First-principles data

Nb$_{21}$S$_8$ (space group I4/m) was studied in r2SCAN+rVV10, where its theoretical band gap equals 0.0 eV. In the lab, it shows a band gap of 0 eV (a metal, no gap).